{"formula": "Ga3RuBa", "sg": "No. 221", "xc": "r2SCAN meta-GGA", "interband imaginary permittivity ε″ at 0.5 eV": 0.98, "interband imaginary permittivity ε″ at 0.75 eV": 4.3, "interband imaginary permittivity ε″ at 1 eV": 8.6, "interband imaginary permittivity ε″ at 1.25 eV": 11, "interband imaginary permittivity ε″ at 1.5 eV": 10, "interband imaginary permittivity ε″ at 2 eV": 14}
{"formula": "Pd2ZrHf2", "sg": "No. 127", "xc": "r2SCAN meta-GGA", "interband imaginary permittivity ε″ at 0.5 eV": 72, "interband imaginary permittivity ε″ at 0.75 eV": 61, "interband imaginary permittivity ε″ at 1 eV": 57, "interband imaginary permittivity ε″ at 1.25 eV": 42, "interband imaginary permittivity ε″ at 1.5 eV": 34, "interband imaginary permittivity ε″ at 2 eV": 20}
{"formula": "RhRu2Y3", "sg": "No. 65", "xc": "r2SCAN meta-GGA", "interband imaginary permittivity ε″ at 3 eV": 9.8, "interband imaginary permittivity ε″ at 5 eV": 9.8}
{"formula": "NbZr3Hf3N8", "sg": "No. 166", "xc": "r2SCAN meta-GGA", "interband imaginary permittivity ε″ at 0.5 eV": 59, "interband imaginary permittivity ε″ at 0.75 eV": 30, "interband imaginary permittivity ε″ at 1 eV": 14, "interband imaginary permittivity ε″ at 1.25 eV": 11, "interband imaginary permittivity ε″ at 1.5 eV": 5.5, "interband imaginary permittivity ε″ at 2 eV": 1.6}
{"formula": "InPd4Mg2Y", "sg": "No. 166", "xc": "r2SCAN meta-GGA", "interband imaginary permittivity ε″ at 0.5 eV": 47, "interband imaginary permittivity ε″ at 0.75 eV": 36, "interband imaginary permittivity ε″ at 1 eV": 27, "interband imaginary permittivity ε″ at 1.25 eV": 18, "interband imaginary permittivity ε″ at 1.5 eV": 20, "interband imaginary permittivity ε″ at 2 eV": 12}
{"formula": "Al11PdY", "sg": "No. 12", "xc": "r2SCAN meta-GGA", "interband imaginary permittivity ε″ at 0.5 eV": 184, "interband imaginary permittivity ε″ at 0.75 eV": 116, "interband imaginary permittivity ε″ at 1 eV": 77, "interband imaginary permittivity ε″ at 1.25 eV": 60, "interband imaginary permittivity ε″ at 1.5 eV": 42, "interband imaginary permittivity ε″ at 2 eV": 28}
{"formula": "CaCuSn2", "sg": "Immm", "xc": "r2SCAN meta-GGA", "interband imaginary permittivity ε″ at 0.5 eV": 57, "interband imaginary permittivity ε″ at 0.75 eV": 47, "interband imaginary permittivity ε″ at 1 eV": 38, "interband imaginary permittivity ε″ at 1.25 eV": 31, "interband imaginary permittivity ε″ at 1.5 eV": 27, "interband imaginary permittivity ε″ at 2 eV": 19}
{"formula": "Ca4Al2Sn5", "sg": "P2/m", "xc": "r2SCAN meta-GGA", "interband imaginary permittivity ε″ at 0.5 eV": 45, "interband imaginary permittivity ε″ at 0.75 eV": 30, "interband imaginary permittivity ε″ at 1 eV": 24, "interband imaginary permittivity ε″ at 1.25 eV": 23, "interband imaginary permittivity ε″ at 1.5 eV": 21, "interband imaginary permittivity ε″ at 2 eV": 23}